[PW91] rutile osmium dioxide, (001) face, thickness t = 8.0 Å: surface energy = 2.1 J/m2
[r2SCAN] tetragonal KLaTi2O6 (P4/mmm, #123), neutral Ti vacancy, vs. pure elements, 40 atoms/cell (remark: doubtful: it includes the strain energy of another functional's geometry): formation enthalpy = 16.4 eV
[PBEsol] orthorhombic Co2PtCu (Pmmm, #47), (110) face, thickness t = 4.2 Å: net magnetic moment μ = 1.0 μB/atom
[optB88-vdW] hexagonal NbW2MoSe8 (P-6m2, #187), neutral Mo on the W site, vs. pure elements, 36 atoms/cell (remark: doubtful: it includes the strain energy of another functional's geometry): formation enthalpy = -0.4 eV
[RPBE] orthorhombic TiGeO4 (Cmmm, #65), (010) face, thickness t = 12.9 Å (remark: doubtful: it includes the strain energy of another functional's geometry): surface energy = 0.5 J/m2
[PET-MAD-S 1.6 (machine-learned potential)] tetragonal CaLi2 (I4_1/amd, #141), Na replacing Ca, 1 out of 8: energy of substitution = 0.2 eV
[rSCAN] diamond (carbon): computed largest energy gap near the Fermi level = 4.393 eV, computed energy of the lowest unoccupied state relative to the highest occupied state = 4.393 eV [experimental value: band gap = 5.4 eV (diamond, 300 K)]
[r2SCAN] Sn4As3 (R-3m), Cd substituting for Sn (3-fold site), 1 in 16 (remark: doubtful: it includes the strain energy of another functional's geometry): energy of substitution = 0.1 eV
[PBE] CdZn2S3 (I-4m2), (100) surface, 3.9 Å film: surface energy = 0.3 J/m2
[PET-OMAD-S (machine-learned potential)] hexagonal Zr2AlN (P6_3/mmc, #194), B replacing N, 1 out of 8: energy of substitution = 2.9 eV
[PET-OMat-S (machine-learned potential)] orthorhombic Ti2Ni2GeSi (Pmn2_1, #31): V/N = 14 A^3/atom
[PET-OMAD-S (machine-learned potential)] tetragonal ordered Sn0.5Si0.5O2 (P-42_1m, #113): V/N = 10 A^3/atom
[PET-OMat-S (machine-learned potential)] trigonal GaAlNAs (P3m1, #156): V/N = 17 A^3/atom
[optB88-vdW] rock salt zirconium monocarbide, (001) face, thickness t = 4.7 Å (remark: doubtful): density of states within about 0.2 eV of the Fermi energy = 0.101 states/eV per atom
[PBEsol+SOC] fluorite-type PtAl2 (Fm-3m), (111) surface, 3.4 Å film: vacuum work function = 4.4 eV
[B3LYP+D3(BJ)-ATM] ScInN2 (P3m1), (11-20) surface, 7.1 Å film: ionization potential = 5.3 eV
[LDA] tetragonal Ti2CN (P4/mmm, #123), (110) face, thickness t = 10.6 Å (remark: doubtful: it includes the strain energy of another functional's geometry): surface energy = 1.9 J/m2
[SCAN] triclinic BiSi15 (P1, #1), distant dopant pair (remark: doubtful: it includes the strain energy of another functional's geometry): binding energy Eb of the defect pair (negative for attraction) = 0.070 eV
[PET-OMat-S+D3(BJ) (machine-learned potential)] natrite (soda ash), Al replacing C, 1 out of 8: energy of substitution = 0.6 eV
[revPBE] trigonal InGaNAs (P3m1, #156), (11-20) face, thickness t = 5.6 Å: electron affinity = 4.3 eV
[HSE06@PBE] triclinic Zr3Se2S4 (P-1, #2), isolated sheet, 1 ML: computed minimum direct band gap = 2.521 eV
[PBE] monoclinic ordered Hf0.5Zr0.5Si (P2_1/m, #11), (100) face, thickness t = 15.9 Å: vacuum work function = 3.6 eV
[PBEsol] monoclinic lanthanum tantalate (C2/c, #15), (010) face, thickness t = 17.1 Å: electron affinity = 3.1 eV
[PW91] monoclinic Ir2PdNiGe4 (Pm, #6): density of states within about 0.4 eV of the Fermi energy = 0.281 states/eV per atom
[BLYP] antifluorite lithium sulphide (Fm-3m, #225), (110) face, thickness t = 4.0 Å: ionization potential = 5.0 eV
[PBEsol] Sr3SnHfTiO9 (Amm2): computed band gap Eg = 2.8 eV
[PBEsol] PdNi5, (100) film, about 8 Å thick ({110} on the underlying cubic axes), with Mn for the outermost Ni: density of states within about 0.2 eV of the Fermi energy = 0.884 states/eV per atom, spin polarisation near the Fermi level = -52.91 %, highest spin magnetic moment among all atomic sites = 3.611 μ_B
[HSE06@PBE] α-quartz silicon dioxide (P3_121, #152), (0001) face, thickness t = 9.2 Å: computed band gap Eg = 5.5 eV [experimental value: bulk SiO2 (quartz, P3121): band gap = 9.0 eV (approximate)]
[PBEsol] trigonal tin(IV) nitride (P31c, #159), neutral Sn vacancy (site 2 of 2), simulation box of 28 atoms: net spin magnetization integrated over the cell = 4 μ_B, highest spin magnetic moment among all atomic sites = 0.911 μ_B
[PBEsol] orthorhombic NbW (Cmmm, #65), (010) face, thickness t = 11.3 Å: vacuum work function = 4.7 eV
[HSE06] monoclinic As2Sb2SeTe5 (Pm, #6) (remark: doubtful: the step to a band edge, which was taken from another method's bands, may not hold here): computed minimum direct band gap = 0.429 eV
[optB88-vdW] CrF3 (R-3c): computed largest energy gap near the Fermi level = 1.228 eV, computed energy of the lowest unoccupied state relative to the highest occupied state = 1.228 eV